HSE06 on r2SCAN geometries gives an O atom (bonded to 1 In and 2 Ga at 1.87 to 2.24 Å) in amorphous In-Ga oxide (In:Ga = 1:1) (defect-free, quenched sample 3) (remark: such values missed their lab check; a learned potential made the glass) an oxygen-17 quadrupolar coupling C_Q of 5.82 MHz.

r2SCAN+rVV10 gives an O atom (bonded to Si and Cl of the surface) of reacted atomic O (turned into ClO (with Cl from the slab, on Si)) on α-cristobalite SiO2(101) with 4.9 Cl per nm² (coverage 0.61 per nm²) (remark: other products may be lower) a length of the O-Si bond to the substrate of 1.65 Å, a length of the O-Cl bond to the substrate of 1.69 Å and a z coordinate relative to the highest non-hydrogen atom of the slab without adsorbate of -0.9 Å.